Al2AsGaN2 (space group P21, #4); DFT (PBEsol); bulk modulus: 139 GPa
Ca2Cl3F (space group Pmn21, #31); hybrid DFT (HSE06); calculated band gap: 6.35 eV
Cd2S3Sn2Te (space group Amm2, #38); rVV10; volume: 25.6 Å³/atom
K2TeBr4I2 (space group I4/m), +3% biaxial strain in the (001) plane; TPSSh; calculated smallest direct gap: 2.746 eV
Ba2O6PbTi (space group Fm-3m, #225); DFT (r2SCAN); lowest optical phonon at the zone centre (negative if imaginary): 72.26 cm⁻¹; mean electronic relative permittivity: 5.522; long-wavelength refractive index (mean over directions): 2.350; birefringence (extraordinary less ordinary index): 0.000
Br2Cs2HfI4 (space group C2/m, #12), using the Tl2HfBr2I4 cell parameters; DFT (PBEsol) (remark: without LO-TO splitting); highest zone-center phonon frequency: 209 cm-1
Cl4Cs2Mg (space group I4/mmm, #139); DFT (PBEsol); calculated band gap: 4.90 eV
C2TaTi (space group P-3m1, #164); DFT (LDA); volume: 10.3 Å³/atom
indium orthoarsenate (InAsO4) (space group Cmcm, #63); DFT (r2SCAN); density: 5.335 g/cm³; mean distance to the nearest neighbour: 1.761 Å; lattice constant a: 5.603 Å; lattice constant b: 8.198 Å; lattice constant c: 6.877 Å
Ta3Zr3CN2 (space group P3m1), on the lattice of Ta3Nb3CN2; hybrid DFT (HSE06); calculated band gap: 0.00 eV
tricopper silicide (Cu3Si) (space group Pm-3m, #221); hybrid DFT (HSE06); calculated band gap: 0.00 eV
Ga2PdPtTi2 (space group P-6m2, #187); DFT (PBEsol); bulk modulus: 170 GPa
La3LuO6 (space group P3m1, #156), pressure: 5 GPa; CHGNet 0.3.0 (machine-learned potential); volume: 15.1 Å³/atom
BaGa2Sr (space group P4/mmm, #123); PET-MAD-S 1.6 (machine-learned potential); elastic constant C44: 23.80 GPa; Poisson's ratio (Hill average): 0.218; longitudinal speed of sound in a polycrystal: 3.561 km/s; transverse speed of sound in a polycrystal: 2.138 km/s; elastic Debye temperature: 223.2 K
AgAu5Pt2 (space group I4/mmm, #139), -3% [110] uniaxial strain, lateral dimensions fixed; DFT (LDA); calculated band gap: 0.00 eV
HfPtS2Se2 (space group C2/m); TM (remark: doubtful: it includes the strain energy of another functional's geometry); formation energy: -0.90 eV/atom